First-principles data

- tetragonal VRh2Pd in P4/mmm: r2SCAN meta-GGA imaginary part of the dielectric constant due to interband transitions at 0.5 eV 79, imaginary part of the dielectric constant due to interband transitions at 0.75 eV 65, imaginary part of the dielectric constant due to interband transitions at 1 eV 72, imaginary part of the dielectric constant due to interband transitions at 1.25 eV 70, imaginary part of the dielectric constant due to interband transitions at 1.5 eV 64, imaginary part of the dielectric constant due to interband transitions at 2 eV 42
- WRh3 in Pmmn: r2SCAN meta-GGA imaginary part of the dielectric constant due to interband transitions at 0.5 eV 90, imaginary part of the dielectric constant due to interband transitions at 0.75 eV 60, imaginary part of the dielectric constant due to interband transitions at 1 eV 46, imaginary part of the dielectric constant due to interband transitions at 1.25 eV 52, imaginary part of the dielectric constant due to interband transitions at 1.5 eV 43, imaginary part of the dielectric constant due to interband transitions at 2 eV 41